When As3 Cr1 Mn2 [P2/m] is calculated with r2SCAN meta-GGA, the magnetisation is 1.18 T and the spin polarisation at Fermi level is 27 %.

When Pd12CuAu6 [R-3] is calculated with r2SCAN meta-GGA, the magnetisation is 0.087 T and the spin polarisation at Fermi level is -45 %.

We ran r²SCAN+U+rVV10 on Np2VCl8 [C2/m] and found that its magnetisation is 0.21 T.

We ran r²SCAN+rVV10 on Am2 Cs1 Cu1 S4 [Cmcm] and found that its magnetisation is 0.70 T and its spin polarisation at Fermi level is 100 %.

When ordered Ti3Ga1.5Al0.5 [P2_1/m] is calculated with r2SCAN meta-GGA, the magnetisation is 0.011 T and the spin polarisation at Fermi level is 38 %.

We ran r²SCAN+rVV10 on C11H13CuNO6 [P2_1] and found that its magnetisation is 0.039 T.

We ran r²SCAN+U on InNpSnCl6 [P-31c] and found that its magnetisation is 0.15 T.

When Cu1 O24 P6 Ti3 V2 [P1] is calculated with r²SCAN+U, the magnetisation is 0.13 T.